When mercury(I) tellurite (Hg2TeO3) [Pma2] (P = 0.5 GPa) is calculated with r2SCAN+D3(BJ), the longest distance from O to its first shell of neighbours is 2.193 Å and the change in volume is -2.384 %.
When β-zinc pyrovanadate [C2/m] (P = 3 GPa) is calculated with DFT (PBE), the longest distance from O to its first shell of neighbours is 1.760 Å and the change in volume is -5.888 %.
When gamma-tungsten trioxide (under biaxial strain of +1% in the (001) plane) is calculated with DFT (PBEsol), the longest distance from O to its first shell of neighbours is 2.059 Å and the strain normal to the (001) plane is -0.669 %.
We ran DFT (r2SCAN) on α-Bi2O3 [P21/c] (-3% biaxial strain in the (010) plane) and found that its longest distance from O to its first shell of neighbours is 2.613 Å and its strain normal to the (010) plane is 3.678 %.
When Ca2RuO4 [Cmce] (+2% biaxial strain in the (001) plane) is calculated with DFT (r2SCAN), the longest distance from O to its first shell of neighbours is 2.330 Å and the strain normal to the (001) plane is -2.185 %.
We ran DFT (PBE) on Ba2Hf2O5S [Pmmm] (P = 12 GPa) and found that its longest distance from O to its first shell of neighbours is 2.305 Å and its change in volume is -7.573 %.
We ran DFT (PBE) on V2TaNbO8 [C222] (under biaxial strain of -1.5% in the (001) plane) and found that its longest distance from O to its first shell of neighbours is 2.064 Å and its strain normal to the (001) plane is 1.626 %.
We ran DFT (r2SCAN) on GeSi3O8 [C2] (uniaxial strain ε = -1.6% along [010]) and found that its longest distance from O to its first shell of neighbours is 1.739 Å and its mean transverse strain is 0.079 %.
When CdCoO2 [Pmmm] is calculated with DFT (PBE), the longest distance from O to its first shell of neighbours is 2.293 Å.
When Ba3SrO2I4 [Cm] (uniaxial strain ε = -3.6% along [010]) is calculated with DFT (PBE), the longest distance from O to its first shell of neighbours is 2.540 Å and the mean transverse strain is 1.715 %.
When SnGe3O8 [Immm] (-2.4% uniaxial strain along [010]) is calculated with DFT (PBEsol), the longest distance from O to its first shell of neighbours is 2.025 Å and the mean transverse strain is 0.366 %.
When HfO2 [Pca21] is calculated with DFT (PBEsol), the longest distance from O to its first shell of neighbours is 2.228 Å.